Computed values

formula & system & functional & remark & nearest surface Rh distance from adsorbate O [Å] & longest intra-adsorbate O-C bond length [Å] & d_C–H of the adsorbed species [Å] \\
\hline
HCOO adsorbate on the Rh(211) slab with a pre-existing adlayer of 1.7 Cp rings/nm² & 1.78 nm² surface supercell & rev-vdW-DF2 & the search may have missed a lower arrangement of the layer & 2.09 & 1.27 & 1.11 \\